Computed values

SrTaO2N [Ima2] by G0W0 with spin-orbit coupling => computed band gap 2.7 eV [expt.: SrTaO2N (perovskite, I4/mcm): optical gap = 2.1 eV (powder, from absorption onset wavelength, diffuse reflectance)]
OsLi4O5 [P-1, no. 2] by DFT (r2SCAN) => density 5.77 g/cm³, cohesive energy 4.69 eV/atom